Simulation summary

Within r²SCAN, the tetragonal TaCu3(103) surface (space group #123) is found to have a work function of 4.4 eV.